{"formula": "Si0.5Ge0.5(100)-(2×1), with one H on each dimer atom, after replacing 1.6 H per nm² by I", "case": "1.23 nm² cell", "xc": "r2SCAN+rVV10", "remark": "one random arrangement of the alloy; this method missed its lab check on level shifts", "shift of the vacuum level from the unmodified surface, relative to the potential deep in the slab [eV]": 0.53}
{"formula": "initially clean β-Si3N4(10-10) with 1.5 N/nm² replaced by F (3 F per N)", "case": "surface area of 1.32 nm² per cell", "xc": "HSE06//r2SCAN+rVV10", "remark": "a rebuilt layer, which a real surface needn't reach", "shift of the vacuum level from the unmodified surface, relative to the potential deep in the slab [eV]": 0.43}
{"formula": "reorganized form of the bare monoclinic HfO2 (001) facet after removal of 2.8 O/nm² and addition of 2 Cl in place of each", "case": "surface area of 1.05 nm² per cell", "xc": "RPBE//r2SCAN+rVV10", "remark": "a rebuilt layer, which a real surface needn't reach", "shift of the vacuum level from the unmodified surface, relative to the potential deep in the slab [eV]": 0.17}
{"formula": "HF-covered Si(100), 1.7 molecules/nm² adsorbed on the clean p(2×2) buckled-dimer reconstruction", "case": "surface area of 1.18 nm² per cell", "xc": "HSE06//r2SCAN+rVV10", "remark": "r2SCAN+rVV10 missed its lab check on level shifts", "shift of the vacuum level from the unmodified surface, relative to the potential deep in the slab [eV]": 0.23}
{"formula": "restructured a-InGaZnO4 with OH groups after adsorption of 5.2 HF molecules per nm²", "case": "surface area of 1.16 nm² per cell", "xc": "rev-vdW-DF2//r2SCAN+rVV10", "remark": "a rebuilt layer, which a real surface needn't reach; one patch of a glass that a learned potential made", "shift of the vacuum level from the unmodified surface, relative to the potential deep in the slab [eV]": 0.79}
{"formula": "initially bare α-Al2O3(0001) slab carrying 10.2 adsorbed HBr per nm²", "case": "surface area of 1.37 nm² per cell", "xc": "RPBE//r2SCAN+rVV10", "remark": "a rebuilt layer, which a real surface needn't reach", "shift of the vacuum level from the unmodified surface, relative to the potential deep in the slab [eV]": 2.65}
{"formula": "otherwise bare Y2O3(111) slab in the bixbyite structure carrying 4.6 adsorbed HF per nm²", "case": "surface area of 1.94 nm² per cell", "xc": "HSE06//r2SCAN+rVV10", "remark": "a rebuilt layer, which a real surface needn't reach", "shift of the vacuum level from the unmodified surface, relative to the potential deep in the slab [eV]": -1.40}
{"formula": "HBr-modified wurtzite ZnO(10-10) (8.9 molecules/nm² adsorbed on the clean surface)", "case": "surface area of 1.34 nm² per cell", "xc": "RPBE//r2SCAN+rVV10", "remark": "a rebuilt layer, which a real surface needn't reach", "shift of the vacuum level from the unmodified surface, relative to the potential deep in the slab [eV]": 1.39}